First-principles data

interstitial B at the (114)[1-10] symmetric tilt grain boundary in C11b WSi2, one solute atom per 0.82 nm² by RPBE (remark: not checked against measurements) -> energy of the solute at its most stable segregation site minus that at an interstitial site in bulk WSi₂ -1.79 eV
interstitial B at the tetragonal WSi₂(110)/N-terminated TiN(111) interface, 1 solute per 0.71 nm², 4:9 surface unit cell match, twist angle 0.2°, TiN strain 1.2% and 0.4% by DFT-PBEsol (remark: not checked against measurements; an idealized interface, with no sites tried inside the TiN) -> energy of the solute at its most stable segregation site minus that at an interstitial site in bulk WSi₂ -2.62 eV